Simulation summary

crystal & case & functional & remark & result \\
\hline
gaseous tris(tert-butyl)gallium (Ga(tBu)3) & C atom (bonded to 3 H and C; one of 9 alike), molecule in vacuo & r²SCAN+rVV10 & - & min. C-H bond distance 1.09 angstrom; largest bond length d(C–H) 1.10 angstrom; r(C-C) 1.53 angstrom \\
bare Si(100), with buckled dimers (p(2×2)) & C atom (bonded to 3 H and N; one of 6 alike) of intact adsorbed ZrCp(NMe2)3, coverage 0.85 per nm² & r²SCAN+rVV10 & partly dissociated, with a bond stretched by over 18% & min. C-H bond distance 1.09 angstrom; largest bond length d(C–H) 1.10 angstrom; length of the C–N bond 1.46 angstrom; vertical position with respect to the top non-H surface atom prior to adsorption 4.3 angstrom \\
pristine C54 TiSi2(001) & C atom (bonded to 3 H and Ga, and to Ti of the surface; one of 2 alike) of intact adsorbed GaMe3, coverage 0.64 × 10¹⁴ cm⁻² & r²SCAN+rVV10 & the thin slab distorts; the surface is metastable, as it has a lower form; at best metastable, as a reacted form is lower & min. C-H bond distance 1.09 angstrom; largest bond length d(C–H) 1.11 angstrom; length of the C–Ga bond 2.04 angstrom; C–Ti bond length to the surface 2.62 angstrom; vertical position with respect to the top non-H surface atom prior to adsorption 2.6 angstrom \\
amorphous Al2O3 with 7.2 OH per nm² & C atom (in C2H5Zn; bonded to 3 H and C) of reacted ZnEt2 (split into C2H5Zn (on O) and C2H5 (on Al)), coverage 0.45 per nm² & r²SCAN+rVV10 & one small patch, and a learned potential made the glass; the surface is metastable, as it has a lower form; other products may be lower & min. C-H bond distance 1.09 angstrom; largest bond length d(C–H) 1.10 angstrom; r(C-C) 1.53 angstrom; vertical position with respect to the top non-H surface atom prior to adsorption 1.4 angstrom \\
adsorbate-free Mo(110) & C atom (bonded to 2 H, C and Ru, and to Mo of the surface) of intact adsorbed RuCpEt(CO)2, coverage 0.89 × 10¹⁴ cm⁻² & r²SCAN+rVV10 & - & min. C-H bond distance 1.09 angstrom; largest bond length d(C–H) 1.17 angstrom; r(C-C) 1.52 angstrom; length of the C–Ru bond 2.14 angstrom; C–Mo bond length to the surface 2.47 angstrom; vertical position with respect to the top non-H surface atom prior to adsorption 2.7 angstrom \\
adsorbate-free Ru(0001) & C atom (in C6H13S; bonded to 2 H and 2 C; one of 4 alike) of reacted HexSH (split into C6H13S (on Ru) and H (on Ru)), coverage 0.99 × 10¹⁴ cm⁻² & r²SCAN+rVV10 & other products may be lower & min. C-H bond distance 1.10 angstrom; largest bond length d(C–H) 1.11 angstrom; r(C-C) 1.52 angstrom; vertical position with respect to the top non-H surface atom prior to adsorption 3.3 angstrom \\
CH3-terminated amorphous SiO2 (4.1 Si-CH3 nm⁻²) & C atom (in a molecule with no bond to the surface; bonded to 3 H and N; one of 8 alike) of intact adsorbed Zr(NMe2)4, coverage 0.69 × 10¹⁴ cm⁻² & r²SCAN+rVV10 & one small patch, and a learned potential made the glass & min. C-H bond distance 1.09 angstrom; largest bond length d(C–H) 1.10 angstrom; length of the C–N bond 1.45 angstrom; vertical position with respect to the top non-H surface atom prior to adsorption 3.6 angstrom \\
hydroxylated anatase TiO2(001), with 4.7 terminal OH per nm² & C atom (in C11H24HfN3; bonded to 3 H and N; one of 6 alike) of reacted HfCp(NMe2)3 (turned into C11H24HfN3 (with H from the slab, on O)), coverage 0.78 per nm² & r²SCAN+rVV10 & the real surface's full reconstruction is left out; other products may be lower & min. C-H bond distance 1.09 angstrom; largest bond length d(C–H) 1.10 angstrom; length of the C–N bond 1.45 angstrom; vertical position with respect to the top non-H surface atom prior to adsorption 5.2 angstrom \\
surface-hydroxylated m-HfO2(-111) (2.3 OH_t and 2.3 OH_br per nm²) & C atom (bonded to 3 H and N; one of 6 alike) of intact adsorbed ZrCp(NMe2)3, coverage 0.76 × 10¹⁴ cm⁻² & r²SCAN+rVV10 & - & min. C-H bond distance 1.09 angstrom; largest bond length d(C–H) 1.10 angstrom; length of the C–N bond 1.45 angstrom; vertical position with respect to the top non-H surface atom prior to adsorption 2.7 angstrom \\
bare RuAl(110) surface & C atom (bonded to 3 H and C) of intact adsorbed Pt(MeCp)Me3, coverage 1.00 × 10¹⁴ cm⁻² & r²SCAN+rVV10 & partly dissociated, with a bond stretched by over 18%; at best metastable, as a reacted form is lower & min. C-H bond distance 1.09 angstrom; largest bond length d(C–H) 1.12 angstrom; r(C-C) 1.50 angstrom; vertical position with respect to the top non-H surface atom prior to adsorption 2.7 angstrom \\
(-111)-oriented monoclinic ZrO2 after surface hydroxylation (4.5 × 10¹⁴ OH/cm² in bridging sites) & C atom (in C6H13S; bonded to 2 H and 2 C; one of 4 alike) of reacted HexSH (split into C6H13S (on Zr) and H (on O)), coverage 0.75 × 10¹⁴ cm⁻² & r²SCAN+rVV10 & other products may be lower & min. C-H bond distance 1.09 angstrom; largest bond length d(C–H) 1.10 angstrom; r(C-C) 1.53 angstrom; vertical position with respect to the top non-H surface atom prior to adsorption 3.1 angstrom \\
hexagonal La2O3 with a bare (0001) surface & C atom (in C2H6N; bonded to 3 H and N, and to La of the surface) of the adsorbed product of the step SiMe3(NMe2) → SiMe3* + NMe2*, coverage 0.83 × 10¹⁴ cm⁻² & r²SCAN+rVV10 & the product may have lower forms & min. C-H bond distance 1.10 angstrom; largest bond length d(C–H) 1.12 angstrom; length of the C–N bond 1.45 angstrom; C–La bond length to the surface 3.08 angstrom; vertical position with respect to the top non-H surface atom prior to adsorption 1.8 angstrom \\
adsorbate-free W(110) & C atom (in C2H6Al; bonded to 3 H and Al, and to W of the surface) of the adsorbed product of the step AlMe3 → AlMe2* + Me*, coverage 0.88 × 10¹⁴ cm⁻² & r²SCAN+rVV10 & the product may have lower forms & min. C-H bond distance 1.09 angstrom; largest bond length d(C–H) 1.12 angstrom; length of the C–Al bond 2.12 angstrom; C–W bond length to the surface 2.37 angstrom; vertical position with respect to the top non-H surface atom prior to adsorption 2.6 angstrom \\
(0001)-oriented β-Si3N4 with surface concentrations of 6.0 × 10¹⁴ NH2/cm² and 6.0 × 10¹⁴ NH/cm² & C atom (in C2H5Zn; bonded to 2 H, C and Zn) of the adsorbed product of the step N-H* + ZnEt2 → N-ZnEt* + C2H6, coverage 0.67 × 10¹⁴ cm⁻² & r²SCAN+rVV10 & the product may have lower forms & min. C-H bond distance 1.09 angstrom; largest bond length d(C–H) 1.10 angstrom; r(C-C) 1.53 angstrom; length of the C–Zn bond 1.96 angstrom; vertical position with respect to the top non-H surface atom prior to adsorption 1.7 angstrom \\